With PET-OMAD-S (machine-learned potential), we obtain for TiWO4 in I41md a lowest Γ-point phonon frequency excluding acoustic modes (imaginary reported as negative) of 140.0 1/cm. With SevenNet-l3i5 (machine-learned potential), we obtain for TiHf4C2N3 in Immm a lowest Γ-point phonon frequency excluding acoustic modes (imaginary reported as negative) of 98.10 1/cm. With PET-OMat-S (machine-learned potential), we obtain for CuNi2Y in R-3m a lowest Γ-point phonon frequency excluding acoustic modes (imaginary reported as negative) of 82.05 1/cm. With PET-OMAD-S (machine-learned potential), we obtain for Al3IrCa3Si2 in P-62m a lowest Γ-point phonon frequency excluding acoustic modes (imaginary reported as negative) of 142.2 1/cm. Calculations on BiHgBaNa in F-43m with PET-MAD-S 1.6+D3(BJ) (machine-learned potential) yield a lowest Γ-point phonon frequency excluding acoustic modes (imaginary reported as negative) of 43.35 1/cm. With MACE-MPA-0 (machine-learned potential), we obtain for BaMgAu in P-62m a lowest Γ-point phonon frequency excluding acoustic modes (imaginary reported as negative) of 18.99 1/cm. Calculations on CrSc2F8 in C2/m with PET-OMat-S (machine-learned potential) yield a lowest Γ-point phonon frequency excluding acoustic modes (imaginary reported as negative) of 86.74 1/cm. Calculations on Cu2Ag3Co in C2/m with EAM (force field) yield a lowest Γ-point phonon frequency excluding acoustic modes (imaginary reported as negative) of 74.34 1/cm. With PBEsol, we obtain for GaIr2Ti8 in C2/m a lowest Γ-point phonon frequency excluding acoustic modes (imaginary reported as negative) of 97.56 1/cm. With PET-OMAD-S (machine-learned potential), we obtain for GaAg2BaGe in P4/nmm a lowest Γ-point phonon frequency excluding acoustic modes (imaginary reported as negative) of 41.19 1/cm. With EAM (force field), we obtain for Al6Co5Fe in Cmmm a lowest Γ-point phonon frequency excluding acoustic modes (imaginary reported as negative) of 26.18 1/cm. Calculations on CoCs3H6 in Fm-3m with SevenNet-0+D3(BJ) (machine-learned potential) yield a lowest Γ-point phonon frequency excluding acoustic modes (imaginary reported as negative) of -600.9 1/cm. Calculations on Ti3Pt2NiSi3 in Imm2 with SevenNet-l3i5+D3(BJ) (machine-learned potential) yield a lowest Γ-point phonon frequency excluding acoustic modes (imaginary reported as negative) of 84.20 1/cm. Calculations on Hg2Cd3STe4 in R3m with Stillinger-Weber (force field) yield a lowest Γ-point phonon frequency excluding acoustic modes (imaginary reported as negative) of 26.75 1/cm. With PET-OMat-S (machine-learned potential), we obtain for NbTaN2 in P-62m a lowest Γ-point phonon frequency excluding acoustic modes (imaginary reported as negative) of 157.4 1/cm. Calculations on AlV4C2P in P-6m2 with SevenNet-l3i5 (machine-learned potential) yield a lowest Γ-point phonon frequency excluding acoustic modes (imaginary reported as negative) of 90.00 1/cm.